Simulation summary

According to WC, RhPd [#141] has an average DOS within approximately ±0.2 eV of the Fermi level of 1.736 states/eV per atom and an avg. Fermi velocity v_F of 2.988 10⁵ m/s.
At the r2SCAN+rVV10 level, MoSnSSe3 [#156] (P = 1.5 GPa) shows an average DOS within approximately ±0.2 eV of the Fermi level of 0.256 states/eV per atom.
At the DFT (PBEsol) level, Sr6AlFeO2 [#225] (-1% strain applied along the [111] axis) shows an average DOS within approximately ±0.2 eV of the Fermi level of 1.110 states/eV per atom, an electron spin polarization in an energy window around E_F of -60.87 %, a maximum site-projected spin moment of 2.755 μB, an E_strained − E_unstrained of 0.580 meV/atom and a uniaxial stress (tension positive) of -0.755 GPa.
According to HSE06 hybrid DFT, MgTiPt2 [#123] has an average DOS within approximately ±0.2 eV of the Fermi level of 0.309 states/eV per atom, an electron spin polarization in an energy window around E_F of 11.06 % and a maximum site-projected spin moment of 0.645 μB.